DFT results

Crystal & Theory & Result & experimental value \\
\hline
Cu(111)/TiC(001) stack & r²SCAN+rVV10 & work of separation 2.50 J/m²; work of adhesion (at most twice the metal's surface energy) 2.50 J/m²; contact angle 69 degrees; spacing 2.07 Å & Cu on TiC: work of adhesion = 0.723 J/m² (ceramic, 1373 K, liquid Cu, after 180 min, literature surface tension, sessile drop contact angle) \\
Pnma LaYO3(001) on R-3m CsICl2(01-12) & r²SCAN+rVV10 & work of separation 0.28 J/m²; shortest distance across 2.69 Å; interface dipole -0.84 eV & - \\